DFT results

We ran PET-MAD-S 1.6 (machine-learned potential) on tetragonal GaAlBi2 (I-42d, no. 122) and found that its formation energy per atom is -0.01 eV/atom.
When BaCoIrCu (Cm) is calculated with HISS, the magnetization M is 0.66 μB/atom.
We ran GGA-PBEsol on tetragonal Pd2InCu3 (P4/mmm, no. 123) (in the unit cell of Pd2AgCu3) and found that its density of electronic states g(E) within roughly 0.2 eV on either side of the Fermi level is 0.330 states/eV per atom, its direction-averaged Drude plasma frequency is 6.455 eV, its ω_p (basal plane) is 6.308 eV, its Drude plasma energy ħω_p along the c axis is 6.739 eV, its direction-averaged ρλ is 9.821 10⁻¹⁶ Ω m² and its ab-plane ρ × λ is 9.919 10⁻¹⁶ Ω m².
When rhombohedral Re4S4Te3Se (R3m, no. 160) (under biaxial strain of +1% in the (0001) plane) is calculated with GGA-PBEsol, the volume is 20.7 A^3/atom.
We ran MACE-MPA-0 (machine-learned potential) on trigonal GaSbTeO6 (P312, no. 149) and found that its Hill-averaged shear modulus G_H is 27.55 GPa, its Young's modulus E in the Hill approximation is 72.54 GPa, its second-order elastic constant C11 is 183.9 GPa, its second-order elastic constant C12 is 97.52 GPa, its second-order elastic constant C13 is 31.10 GPa and its second-order elastic constant C33 is 53.04 GPa.
When orthorhombic Cu2ZnPbS2Se2 (Fmm2, no. 42) (in the unit cell of Cu2ZnGeS2Se2) is calculated with r²SCAN, the density of electronic states g(E) within roughly 0.2 eV on either side of the Fermi level is 0.179 states/eV per atom.
We ran PET-MAD-S 1.6+D3(BJ) (machine-learned potential) on triclinic K4H4Te3S (P1, no. 1) (remark: doubtful) and found that its ΔE_mix vs. P1 KHTe and P1 KHS is 11.15 meV atom⁻¹.
When GaB2P2Sb (P3m1) is calculated with BEEF-vdW, the bulk elastic modulus is 98 GPa.
We ran MS2 on cubic strontium aluminum niobate (Sr2AlNbO6) (Fm-3m, no. 225) and found that its theoretical band gap is 3.34 eV.
We ran r²SCAN on monoclinic Ga2BiSbSe4Te2 (Cm, no. 8) and found that its theoretical band gap is 0.00 eV.
When orthorhombic Cs4Mg2Cd2As3P (Fmm2, no. 42) is calculated with HSE, the volume is 31.4 A^3/atom.
We ran PET-OMat-S (machine-learned potential) on hexagonal BaLaZn4 (P6/mmm, no. 191) and found that its Hill-averaged shear modulus G_H is 11.65 GPa, its Young's modulus E in the Hill approximation is 31.41 GPa, its second-order elastic constant C11 is 62.79 GPa, its second-order elastic constant C12 is 24.55 GPa, its second-order elastic constant C13 is 22.07 GPa and its second-order elastic constant C33 is 49.26 GPa.
When tetragonal SrAlSi (P4/nmm, no. 129) is calculated with LDA, the density of electronic states g(E) within roughly 0.2 eV on either side of the Fermi level is 0.662 states/eV per atom.
When hexagonal MoPd3 (P6_3/mmc, no. 194) is calculated with HSE, the lowest optical-branch frequency at the BZ center (negative for an imaginary mode) is 93.17 cm⁻¹.
We ran r²SCAN on monoclinic MoWS6 (C2/m, no. 12) and found that its volume is 19.3 A^3/atom.
We ran HSE on tetragonal SrPtTe (I4_1md, no. 109) and found that its Hill-averaged shear modulus G_H is 21.66 GPa, its Young's modulus E in the Hill approximation is 58.89 GPa, its second-order elastic constant C11 is 107.4 GPa, its second-order elastic constant C12 is 33.81 GPa, its second-order elastic constant C13 is 54.54 GPa and its second-order elastic constant C33 is 144.2 GPa.